When CuRh in I4₁/amd, No. 141 is calculated with DFT (PBEsol), the electronic DOS in a window of about ±0.2 eV centered on the Fermi energy is 1.356 states/eV per atom and the avg. Fermi velocity v_F is 2.130 10⁵ m/s.

We ran r2SCAN+D4 on SbGaSe₂Te in R3m, No. 160 (under 8 GPa) and found that its electronic DOS in a window of about ±0.2 eV centered on the Fermi energy is 0.240 states/eV per atom.

We ran DFT (PBEsol) on MoAl in C2/m, No. 12 and found that its electronic DOS in a window of about ±0.2 eV centered on the Fermi energy is 0.621 states/eV per atom, its Voigt–Reuss–Hill shear modulus is 75.79 GPa, its isotropic Young's modulus in the Voigt–Reuss–Hill (VRH) scheme is 199.5 GPa, its Voigt-Reuss-Hill Poisson ratio ν_VRH is 0.316, its longitudinal acoustic velocity (polycrystalline average) is 6.440 km s⁻¹ and its isotropic aggregate V_S is 3.340 km s⁻¹.

We ran DFT-LDA on Sn₂Nb in P6₄22, No. 181 and found that its electronic DOS in a window of about ±0.2 eV centered on the Fermi energy is 0.567 states/eV per atom.

We ran HSE06 hybrid DFT on Cu₃Ge in Pm3̄m, No. 221 and found that its electronic DOS in a window of about ±0.2 eV centered on the Fermi energy is 0.234 states/eV per atom and its avg. Fermi velocity v_F is 13.04 10⁵ m/s.

When VTi₂Si₃ in Amm2, No. 38 (+1% biaxial strain parallel to (010)) is calculated with DFT (PBEsol), the electronic DOS in a window of about ±0.2 eV centered on the Fermi energy is 0.643 states/eV per atom, the E(ε) − E(0) is 1.788 meV atom⁻¹ and the average of the two in-plane principal stresses (tension taken as positive) is 2.135 GPa.

We ran r2SCAN meta-GGA on Ga₂B₂N₃P in P3m1, No. 156 and found that its electronic DOS in a window of about ±0.2 eV centered on the Fermi energy is 0.129 states/eV per atom.

We ran DFT-LDA on Bi₂In in P6/mmm, No. 191 (uniaxial strain ε = -0.8% along [11̄00]) and found that its electronic DOS in a window of about ±0.2 eV centered on the Fermi energy is 0.520 states/eV per atom.